DFT results

RhCo3Ag3Cu [P-4m2] (-1.5% biaxial strain in the (110) plane) was studied in PBEsol, where its strain perpendicular to the (110) plane equals 1.606 %.
Within r2SCAN, ordered Cd0.5Hg0.25Zn0.25S [P1] is found to have an average volume per atom of 24.0 A^3/atom.
Within SOGGA, AgIrRh4Ni2Al8 [Imm2] is found to have a density of states within about 0.4 eV of the Fermi energy of 0.427 states/eV per atom.
carbon [C2/m] was studied in HSE06, where its theoretical electronic band gap equals 4.81 eV. Experiment gives C (phase not stated) a band gap of 5.48 eV (extrapolated to 0 K).